Computed values

Calculations on a surface Hf atom (bonded to 7 O, and to O of the adsorbate; 2.5 Å below the adsorbate-free surface's top heavy atom) beside intact adsorbed Si(OEt)4 on amorphous HfO2 with 6.7 OH per nm² (coverage 0.84 per nm²) with PBEsol ΔSCF on r²SCAN+rVV10 geometries (remark: its lab check passed, but had no case like this; one small patch, and a learned potential made the glass; a bond of the surface opens; less sure for a transition metal in a compound) yield a Hf 4f7/2 BE shift from the substrate signal of 0.50 eV. Calculations on a Hf atom (in Cl3Hf; bonded to 3 Cl, and to O of the surface) of reacted HfCl4 (split into Cl3Hf (on O) and Cl (on Si)) on dried non-crystalline SiO2 with strained, surface-exposed Si and free OH at an areal density of 1.4 nm⁻² (coverage 0.69 per nm²) with r²SCAN ΔSCF on r²SCAN+rVV10 geometries (remark: not checked against measurements; one small patch, and a learned potential made the glass; the surface is metastable, as it has a lower form; other products may be lower; less sure for a transition metal in a compound) yield a Hf 4f7/2 BE shift from Hf with 4 bonded Cl neighbors in HfCl4 vapor of -0.89 eV, a Hf 4f7/2 CLS in the initial-state approximation, relative to Hf bonded to 4 Cl in an isolated HfCl4 molecule of -0.33 eV and a final-state relaxation contribution to the Hf 4f7/2 chemical shift from hafnium bonded to 4 chlorine atoms in the free HfCl4 molecule of -0.56 eV. Calculations on a Hf atom (in C3H12HfN3; bonded to 3 N, and to 2 N of the surface) of the adsorbed product of the step N-Hf(NH2)(NEtMe)2* + NH3 → N-Hf(NH2)2(NEtMe)* + HNEtMe (earlier: Hf(NEtMe)4 binds at N-H and loses NEtMe as HNEtMe, then NH3 replaces the grafted group's NEtMe with NH2, releasing HNEtMe) on Si3N4(0001) (β phase, NH2: 6.0 nm⁻², NH: 6.0 nm⁻²) (coverage 0.67 per nm²) with r²SCAN ΔSCF on r²SCAN+rVV10 geometries (remark: not checked against measurements; the product may have lower forms; less sure for a transition metal in a compound) yield a Hf 4f7/2 binding energy shift relative to Hf bonded to 4 N in gas-phase Hf(NEtMe)4 of -0.75 eV, an initial-state part of the Hf 4f7/2 shift (relative to Hf bonded to 4 N in gaseous Hf(NEtMe)4) of -0.15 eV and a final-state (screening) part of the Hf 4f7/2 shift (relative to Hf bonded to 4 N in gaseous Hf(NEtMe)4) of -0.60 eV. Calculations on a Hf atom (bonded to 4 Cl and H) of intact adsorbed HfCl4 on (2×1)-reconstructed Si(100) surface with each dimer atom capped by one H (coverage 0.85 per nm²) with HSE06 ΔSCF on r²SCAN+rVV10 geometries (remark: not checked against measurements; less sure, as electrons probably drifted into a level that the hole pulls down; less sure for a transition metal in a compound) yield a Hf 4f7/2 BE shift from Hf with 4 bonded Cl neighbors in HfCl4 vapor of -1.79 eV. Calculations on a Hf atom (in Cl3Hf; bonded to 3 Cl, and to 3 O of the surface) of the adsorbed product of the step O-H* + HfCl4 → O-HfCl3* + HCl on hydroxyl-covered monoclinic ZrO2(001) with a bridging OH density of 7.5 × 10¹⁴ cm⁻² (coverage 0.93 per nm²) with HSE06 ΔSCF on r²SCAN+rVV10 geometries (remark: not checked against measurements; the product may have lower forms; less sure for a transition metal in a compound) yield a Hf 4f7/2 BE shift from Hf with 4 bonded Cl neighbors in HfCl4 vapor of -2.45 eV. With r²SCAN ΔSCF on r²SCAN+rVV10 geometries, we obtain for a Hf atom (in Cl3Hf; bonded to 3 Cl, and to 3 O of the surface) of the adsorbed product of the step O-H* + HfCl4 → O-HfCl3* + HCl on Al2O3 (amorphous, 7.2 surface OH per nm²) (coverage 0.90 per nm²) (remark: not checked against measurements; one small patch, and a learned potential made the glass; the surface is metastable, as it has a lower form; the product may have lower forms; less sure for a transition metal in a compound) a Hf 4f7/2 BE shift from Hf with 4 bonded Cl neighbors in HfCl4 vapor of -2.06 eV, a Hf 4f7/2 CLS in the initial-state approximation, relative to Hf bonded to 4 Cl in an isolated HfCl4 molecule of -1.16 eV and a final-state relaxation contribution to the Hf 4f7/2 chemical shift from hafnium bonded to 4 chlorine atoms in the free HfCl4 molecule of -0.90 eV.